DFT results

Within DFT (r2SCAN), a random alloy of Ti$_3$Al$_{0.25}$Ga$_{0.75}$ (P6$_3$/mmc) is found to have an average Ti–Al bond length of 2.84 angstrom and an average Ti–Ga bond length of 2.83 angstrom.

Within r²SCAN+rVV10 with HSE06 band edges, hydrogen at an interstitial site in orthorhombic antimony triselenide (Pnma) (in the growth limit that most favours this defect) (remark: further charges may be stable; The perfect crystal gains by a distortion that a defect or a carrier set off in another calculation, so it is probably unstable at 0 K, and these numbers are for the undistorted form) is found to have an E$_f$(q = +1, E$_F$ = E$_{VBM}$) of 0.43 eV and an E$_f$(q = -1, E$_F$ = E$_{VBM}$) of 1.98 eV.

Mn on Ca's site in SrCa4O5 (C2/m) (site 4i at 0.4 0 0.6) was studied in hybrid DFT (HSE06), where its ε(+/2+) − E$_v$ equals 1.13 eV, its E$_c$ − ε(+/2+) equals 4.03 eV, its ε(0/+) − E$_v$ equals 1.98 eV and its donor ionization energy (0/+) equals 3.18 eV.

An yttrium-on-barium antisite in barium yttrium tantalate (Ba$_2$YTaO$_6$) (I4/m) was studied in r²SCAN with HSE06 band edges (remark: further charges may be stable), where its ε(0/+) − E$_v$ equals 4.66 eV and its donor ionization energy (0/+) equals 0.41 eV.